DFT results

With r2SCAN+rVV10 with HSE06 band edges, we obtain for a P-3m1 Ac2O3 (0001)/I-42d SiO2 (001) junction an Ev(Ac2O3) - Ev(SiO2) of 2.99 eV and an Ec(Ac2O3) - Ec(SiO2) of 0.0408 eV.
Calculations on P6/mmm LaCu2 (10-11) on a Fm-3m KF (100) substrate with r2SCAN+rVV10 (remark: this method failed a lab check: work of separation) yield a work of separation per unit area of 0.366 J m-2.
With r2SCAN+rVV10, we obtain for P63/mmc LiO (11-20) on a Fm-3m CaF2 (110) substrate a work of separation per unit area of 1.05 J m-2, a minimum distance across the interface d_min of 1.83 Å and an interface dipole of 0.199 eV.
With r2SCAN+rVV10, we obtain for Cmc21 Ag2GeS3 (010) on a Cmcm InVO4 (010) substrate a work of separation per unit area of 0.402 J m-2, a minimum distance across the interface d_min of 1.86 Å and an interface dipole of -0.302 eV.
With r2SCAN+rVV10, we obtain for R-3 ZnPdF6 (01-12) on a P21/c TaON (100) substrate a work of separation per unit area of 1.19 J m-2, a minimum distance across the interface d_min of 2.02 Å and an interface dipole of 0.949 eV.
Calculations on Fm-3m Pt (111) on a Cmc21 Si2N2O (110) substrate, lattice match 4 with r2SCAN+rVV10 yield a minimum distance across the interface d_min of 2.05 Å and an interface dipole of 0.0768 eV.
With r2SCAN+rVV10 with HSE06 band edges, we obtain for a Pnma MoO3 (100)/P63/mmc WS2 (0001) junction an Ev(MoO3) - Ev(WS2) of -2.36 eV and an Ec(MoO3) - Ec(WS2) of -0.664 eV.
With r2SCAN+rVV10, we obtain for P-31m BaSb2O6(10-11) on Pbcn BiVO4(010) a work of separation per unit area of 0.905 J m-2, a minimum distance across the interface d_min of 2.04 Å and an interface dipole of -0.480 eV.
Calculations on P4/mbm Mo3B2(100) on Pnma ThS2(001), fit 2 with r2SCAN+rVV10 with HSE06 band edges (remark: this method failed a lab check: a barrier's change between two metals on one substrate) yield a Schottky barrier height for electrons of -0.115 eV and a Schottky barrier height for holes of 1.76 eV.
With r2SCAN+rVV10 with HSE06 band edges, we obtain for a Pnma BaBr2 (001)/P63/mmc MoSe2 (0001) junction an Ev(BaBr2) - Ev(MoSe2) of -1.09 eV and an Ec(BaBr2) - Ec(MoSe2) of 2.70 eV.
With r2SCAN+rVV10 with HSE06 band edges, we obtain for I41/a BaWO4(112) on I-4 Cu2ZnSnS4(001), fit 3 an Ev(BaWO4) - Ev(Cu2ZnSnS4) of -3.49 eV and an Ec(BaWO4) - Ec(Cu2ZnSnS4) of 1.40 eV.
With r2SCAN+rVV10 with HSE06 band edges, we obtain for I4/mmm Ba2ZrO4(001) on Pn-3m Cu2O(110) an Ev(Ba2ZrO4) - Ev(Cu2O) of -1.71 eV and an Ec(Ba2ZrO4) - Ec(Cu2O) of 0.945 eV.
With HSE06 + SOC, we obtain for In0.4375Al0.5625As0.4375P0.5625/In0.75Al0.25P on GaAs(001) an Ec(In0.75Al0.25P) - Ec(In0.4375Al0.5625As0.4375P0.5625) of -0.0327 eV, an Ev(In0.4375Al0.5625As0.4375P0.5625) - Ev(In0.75Al0.25P) of 0.0310 eV, a computed bandgap of In0.4375Al0.5625As0.4375P0.5625 of 2.00 eV and a computed bandgap of In0.75Al0.25P of 2.00 eV.
Calculations on Im-3m Nb (110) on a Fm-3m Ir (111) substrate, lattice match 2 with r2SCAN+rVV10 yield a work of separation per unit area of 5.95 J m-2, a minimum distance across the interface d_min of 2.50 Å and a Φ(Nb) − Φ(Ir) of -0.909 eV.
Calculations on ZnTi4N3 (zinc titanium nitride) in P63/mmc with r²SCAN yield a modulus of rigidity of 126 GPa and a Young modulus of 312 GPa.
With r2SCAN+rVV10 with HSE06 band edges, we obtain for a Cmc21 Si2N2O (110)/P42/nmc ZrO2 (001) junction an Ev(Si2N2O) - Ev(ZrO2) of 1.67 eV and an Ec(Si2N2O) - Ec(ZrO2) of 2.63 eV.
With r2SCAN+rVV10, we obtain for the Ru (0001)–ML α-In2Se3 (tetrahedral In down) interface (remark: the sheet didn't stay whole) an unrelaxed work of adhesion of 2.36 J m-2, an interface distance d of 2.24 Å, a work function Φ of the contact of 5.17 eV and a vacuum level (VL) shift due to the added sheet of 0.136 eV.
Calculations on Ti3O4 (titanium oxide) in I4/mmm with r²SCAN yield a computed electronic band gap of 0.0 eV.
With a dielectric-dependent hybrid + SOC, we obtain for the β-Al0.75In0.25GaO3/β-Al0.75Ga1.25O3 heterojunction, (010) orientation, at the in-plane lattice constant of β-Al0.75Ga1.25O3 (remark: this method failed a lab check: barrier for holes) an Ev(β-Al0.75In0.25GaO3) - Ev(β-Al0.75Ga1.25O3) of 0.0351 eV.
Calculations on Fm-3m Ni (100) on a P4/nmm Ba2OTe (001) substrate with r2SCAN+rVV10 yield a minimum distance across the interface d_min of 2.78 Å and an interface dipole of 3.14 eV.
Calculations on a Pm-3m KMgH3 (110)/P-4m2 InGaAs2 (112) [zincblende (110)] junction with r2SCAN+rVV10 with HSE06 band edges yield an Ev(KMgH3) - Ev(InGaAs2) of -2.20 eV and an Ec(KMgH3) - Ec(InGaAs2) of 0.859 eV.
Calculations on the PdS2/SnS2 vdW heterojunction with r2SCAN+rVV10 with HSE06 band edges yield an Ec(PdS2) - Ec(SnS2) of 0.888 eV.
With r2SCAN+rVV10, we obtain for Fm-3m Al (111) on a Fd-3m LiGa (110) substrate, lattice match 3 a work of separation per unit area of 1.36 J m-2, a minimum distance across the interface d_min of 2.63 Å and a Φ(Al) − Φ(LiGa) of 0.0941 eV.
With r2SCAN+rVV10, we obtain for P42/mnm MgF2(110) on F-43m TiPtGe(110) a work of separation per unit area of 0.690 J m-2, a minimum distance across the interface d_min of 2.05 Å and an interface dipole of 0.187 eV.
Calculations on P42/mnm MgF2(110) on Ibam Ba2ZnBi2(011), fit 2 with r2SCAN+rVV10 yield a work of separation per unit area of 0.721 J m-2, a minimum distance across the interface d_min of 2.59 Å and an interface dipole of 0.396 eV.
With r2SCAN+rVV10, we obtain for Pm-3m NdZn (110) on a Fd-3m ZnRh2O4 (110) substrate (remark: this method failed a lab check: work of separation) a work of separation per unit area of 4.93 J m-2.
Calculations on a Be contact to CdTe (001) with r2SCAN with HSE06 band edges (remark: this method failed a lab check: a barrier's change between two contacts on one III–V crystal; this method failed a lab check: a barrier's change between two nitrides or other such compounds on Si or Ge) yield a Schottky barrier height for electrons of 0.473 eV and a Schottky barrier height for holes of 0.770 eV.
With r2SCAN+rVV10, we obtain for P63/mmc LaSeF (10-10) on an I4/mmm SnF4 (001) substrate a work of separation per unit area of 0.587 J m-2, a minimum distance across the interface d_min of 2.61 Å and an interface dipole of -1.59 eV.
With r²SCAN, we obtain for the (111) surface plane of Ni3FeSe4 (nickel iron selenide) in P-43m a surface energy σ of 0.5 J m-2.
With r2SCAN+rVV10, we obtain for R-3m Bi2Te3(0001) on I4/mmm Bi2O2Te(103) a work of separation per unit area of 0.377 J m-2, a minimum distance across the interface d_min of 3.28 Å and an interface dipole of 0.0824 eV.
With r2SCAN+rVV10, we obtain for P63/mmc K3As (10-10) on a Fm-3m Tl2PtCl6 (111) substrate a work of separation per unit area of 0.864 J m-2, a minimum distance across the interface d_min of 2.94 Å and an interface dipole of -3.17 eV.
With r²SCAN, we obtain for Hf2Mn3Ni in R-3m a misfit strain for the best simple symmetry-preserving match to Ni(111) of 4.8 %.